{"compound": "ZrNiGe", "space_group": "P6_3mc", "method": "HSE06", "remark": "doubtful: it includes the strain energy of another functional's geometry", "enthalpy of formation [eV/atom]": -0.88}
{"compound": "Sc2Se", "space_group": "P63/mmc", "system": "(10-11) surface, 8.9 Å film", "method": "HSE12s", "calculated band gap [eV]": 0.00}
{"compound": "Nb2Mo3S7Se3", "system": "neutral S vacancy (site 6 of 7) in a sheet, 30-atom cell, from the pure elements", "method": "PET-OMAD-S (machine-learned potential)", "E_form [eV]": 2.89}
{"compound": "Ge2PtSe2Te2", "system": "ultrathin sheet", "method": "HSE06", "electron affinity [eV]": 4.57}